Task: estimate the PBEsol+D3(BJ) result for KHI2 (I4/mcm).
Answer: Debye temperature ΘD from the average sound velocity 143.2 K

Task: estimate the PET-OMat-S (machine-learned potential) result for Ti2Nb4Ni5Ru (I4mm).
Answer: Debye temperature ΘD from the average sound velocity 323.7 K

Q: What does DFT-PBEsol give for Cr3VCN (Imm2)?
A: The Debye temperature ΘD from the average sound velocity is 703.9 K.

Q: What does DFT-PBEsol give for BeLi2SiTe4 (I-4)?
A: The Debye temperature ΘD from the average sound velocity is 198.5 K.

Q: What does DFT-PBEsol give for ordered PbS0.2Se0.8 (C2/m)?
A: The Debye temperature ΘD from the average sound velocity is 210.4 K.

Task: estimate the DFT-PBEsol result for LaNiZnGe (lanthanum nickel zinc germanide) (R3m).
Answer: Debye temperature ΘD from the average sound velocity 268.8 K

Q: What does PET-OMAD-S (machine-learned potential) give for ordered Ba0.25Sr0.75GaSi (P-6m2)?
A: The Debye temperature ΘD from the average sound velocity is 334.6 K.

Task: estimate the PET-OMat-S (machine-learned potential) result for Ga3SnCN3 (Pm).
Answer: Debye temperature ΘD from the average sound velocity 566.2 K

Q: What does DFT-PBEsol give for CaZnO2 (calcium zinc oxide) (P4/mmm)?
A: The Debye temperature ΘD from the average sound velocity is 588.4 K.

Q: What does DFT-PBEsol give for FrK2TaO4 (francium potassium tantalum oxide) (I-42m)?
A: The Debye temperature ΘD from the average sound velocity is 170.9 K.

Task: estimate the DFT-r2SCAN result for La2Pt2Mg (Immm).
Answer: Debye temperature ΘD from the average sound velocity 189.0 K

Q: What does DFT-PBEsol give for CaLaSi2 (calcium lanthanum silicide) (Cmcm)?
A: The Debye temperature ΘD from the average sound velocity is 369.1 K.

Q: What does DFT-PBEsol give for RuRh2Pt (P4/mmm)?
A: The Debye temperature ΘD from the average sound velocity is 462.5 K.

Task: estimate the DFT-r2SCAN result for Ru3Ni2 intermetallic (Cmmm).
Answer: Debye temperature ΘD from the average sound velocity 482.4 K

Q: What does DFT-PBEsol give for RuPt5 (Cmmm)?
A: The Debye temperature ΘD from the average sound velocity is 312.4 K.

Q: What does DFT-PBEsol give for HfRh2Cu intermetallic (P4/mmm)?
A: The Debye temperature ΘD from the average sound velocity is 371.0 K.

Q: What does PET-OMAD-S (machine-learned potential) give for NbMo intermetallic (Cmmm)?
A: The Debye temperature ΘD from the average sound velocity is 327.3 K.
Measurements on Nb0.5Mo0.5 (alloy, bcc, Im-3m) find a Debye temperature of 380 K (calorimetric).

Task: estimate the DFT-PBEsol result for Ag2SiSe2Te (Cmc21).
Answer: Debye temperature ΘD from the average sound velocity 188.1 K

Task: estimate the DFT-PBEsol result for Ti3WAl4 (C2/m).
Answer: Debye temperature ΘD from the average sound velocity 444.6 K

Q: What does DFT-PBEsol give for TiRuRh2 intermetallic (P4/mmm)?
A: The Debye temperature ΘD from the average sound velocity is 489.1 K.

Q: What does SOGGA11 give for In2GaN3 (Pm)?
A: The Debye temperature ΘD from the average sound velocity is 400.0 K.

Task: estimate the DFT (LDA) result for WPt intermetallic (Pmma).
Answer: Debye temperature ΘD from the average sound velocity 381.1 K

Q: What does DFT-PBEsol give for MgGa intermetallic (P-6m2)?
A: The Debye temperature ΘD from the average sound velocity is 248.9 K.

Q: What does GFN1-xTB (tight binding) give for ordered Sn0.5Ge1.5C3 (I-4m2)?
A: The Debye temperature ΘD from the average sound velocity is 645.0 K.

Q: What does DFT-PBEsol give for Mg2CdSnTe4 (P2/m)?
A: The Debye temperature ΘD from the average sound velocity is 230.2 K.

Q: What does DFT-PBEsol give for AlP (aluminum phosphide) (I4mm)?
A: The Debye temperature ΘD from the average sound velocity is 490.7 K.
Experiment gives AlP (F-43m) a Debye temperature of 687 K (300 K).

Task: estimate the DFT-PBEsol result for ordered Cd0.4Zn0.6S0.2Se0.8 (R3m).
Answer: Debye temperature ΘD from the average sound velocity 238.0 K

Task: estimate the DFT-PBEsol result for ordered Mg0.8Zn0.2S0.8Te0.2 (Imm2).
Answer: Debye temperature ΘD from the average sound velocity 282.4 K

Q: What does DFT-PBEsol give for AgGa4AlSe8 (silver gallium aluminum selenide) (P-42m)?
A: The Debye temperature ΘD from the average sound velocity is 225.3 K.

Q: What does DFT-PBEsol give for ordered Sc0.25In0.25Al0.5N (C2/m)?
A: The Debye temperature ΘD from the average sound velocity is 780.4 K.

Task: estimate the DFT-PBEsol result for TaTiW2 (Fm-3m).
Answer: Debye temperature ΘD from the average sound velocity 282.6 K

Task: estimate the DFT-HSE06 result for LaTi2Zn intermetallic (P4mm).
Answer: Debye temperature ΘD from the average sound velocity 322.5 K